- ordered Cd0.375Zn0.625S0.625Se0.375 in P3m1, No. 156: r2SCAN meta-GGA density 4.814 g/cm³, mean distance to the nearest neighbour 2.426 Å, lattice constant a 4.004 Å, lattice constant c 26.38 Å, mean distance from the Cd site to its 4 nearest neighbours 2.515 Å
- Ti2TaGeSi5 in C2, No. 5: PBEsol+DMFT largest lasting moment of a d shell in the paramagnet 0.037 μB, largest instantaneous moment of a d shell 1.629 μB, mass enhancement of the quasiparticles 1.070
- Ba2PtO4 in Cmmm, No. 65: DFT (PBEsol) formation energy -1.77 eV/atom
- Li2SrI4 in C2/m: HSE06 hybrid DFT calculated smallest direct gap 5.112 eV
- Ta2TiN3 in Cm: DFT (PBEsol) resistivity at 300 K 25.9 μΩ cm
- Cu6TaVSe8 in P-4m2: HSE06 hybrid DFT calculated band gap 1.91 eV
- Zr2SnPtSe4Te4 in Cm, No. 8: BEEF-vdW volume 30.5 Å³/atom
- LiTaOsSi in F-43m, No. 216: DFT (PBEsol) elastic constant C44 144.3 GPa, Poisson's ratio (Hill average) 0.297, longitudinal speed of sound in a polycrystal 5.361 km/s, transverse speed of sound in a polycrystal 2.882 km/s, elastic Debye temperature 400.8 K
- Ga3AlBi3N in Pmm2, No. 25: r2SCAN meta-GGA density 7.566 g/cm³, mean distance to the nearest neighbour 2.397 Å, lattice constant a 3.342 Å, lattice constant b 9.386 Å, lattice constant c 6.136 Å, mean distance from the Bi site to its 4 nearest neighbours 2.885 Å
- ordered Ta0.5Nb0.5W in Fm-3m, No. 225: r2SCAN meta-GGA bulk modulus 251 GPa
- LiScTe2 in R-3m, No. 166: r2SCAN meta-GGA electron effective mass 0.54 m_e
- ordered Sc3SiTe0.5Se1.5 in C2, No. 5: DFT (PBEsol) (remark: doubtful: it relaxed to a cell whose proportions differ from the given one's by over 8%) bulk modulus 82 GPa
- NaBiSTe in R3m, No. 160: DFT (PBEsol) volume 27.6 Å³/atom
- strontium zincate in Cmcm, No. 63: r2SCAN meta-GGA density 5.576 g/cm³, mean distance to the nearest neighbour 2.119 Å, lattice constant a 3.345 Å, lattice constant b 11.39 Å, lattice constant c 5.782 Å, mean distance from the Sr site to its 6 nearest neighbours 2.589 Å
- Cu2In in Cmcm: HSE06 hybrid DFT (remark: doubtful: it includes the strain energy of another functional's geometry) formation energy -0.04 eV/atom [experiment: Cu2In (η, P63/mmc): formation enthalpy -24 kJ/mol]
- ordered TaGe0.5Si1.5 in Cm, No. 8: MACE-MPA-0 (machine-learned potential) (remark: without LO-TO splitting) highest zone-center phonon 314 cm-1